* K$_{3}$LaF$_{6}$(010) [No. 12], 13.3 Å thick: hybrid DFT (HSE06) E$_{vac}$ − E$_{CBM}$ 1.52 eV
* K$_{2}$CdSiTe$_{4}$(100) [No. 121], 8.5 Å thick: DFT (LDA) E$_{vac}$ − E$_{CBM}$ 3.93 eV
* SrGeV$_{2}$O$_{8}$(100) [No. 12], 4.2 Å thick: hybrid DFT (HSE06) E$_{vac}$ − E$_{CBM}$ 5.15 eV
* tetragonal YNbO4 [I41/a], (001) surface, 10.9 Å film: DFT (PBEsol) E$_{vac}$ − E$_{CBM}$ 3.59 eV
* In$_{2}$AsBi(110) [No. 122], 9.2 Å thick: PBEsol+D3 E$_{vac}$ − E$_{CBM}$ 4.01 eV
* Ba$_{2}$Zn$_{2}$PAsO(010) [No. 8], 8.1 Å thick: GAM E$_{vac}$ − E$_{CBM}$ 2.75 eV
* BaSrBiAt(11$\bar{2}$0) [No. 160], 5.0 Å thick: sX-LDA E$_{vac}$ − E$_{CBM}$ 2.75 eV
* gallium tantalate(001) [No. 12], 19.1 Å thick: r²SCAN+rVV10 E$_{vac}$ − E$_{CBM}$ 3.05 eV
* potassium astatide(110) [No. 225], 12.7 Å thick: WC E$_{vac}$ − E$_{CBM}$ 2.37 eV
* AlOCl [Pca21], sheet, 2 layers: HSE12s E$_{vac}$ − E$_{CBM}$ 3.37 eV
* WMoSSe$_{3}$, $\mathrm{V_{Se}}^{0}$ (site 2 of 3) in a sheet, calculated in a cell of 36 atoms: hybrid DFT (HSE06) (remark: doubtful) E$_{vac}$ − E$_{CBM}$ 4.31 eV
* CsAg3Se2 [C2/m], (100) surface, 15.2 Å film: sX-LDA E$_{vac}$ − E$_{CBM}$ 3.62 eV
* Cs$_{2}$RbScF$_{6}$, slab cut parallel to the (110) plane, ~13 Å thick, indexed on the ordered crystal's axes, outermost F replaced by H: hybrid DFT (HSE06) E$_{vac}$ − E$_{CBM}$ 1.25 eV
* CdZn$_{2}$S$_{3}$(10$\bar{1}$0) [No. 157], 5.8 Å thick: BLYP+D3 E$_{vac}$ − E$_{CBM}$ 3.11 eV
* Li$_{2}$TeS$_{3}$(001) [No. 14], 3.8 Å thick: DFT (LDA) E$_{vac}$ − E$_{CBM}$ 4.10 eV
* BaMgBiH(100) [No. 129], 9.4 Å thick: DFT (LDA) E$_{vac}$ − E$_{CBM}$ 2.56 eV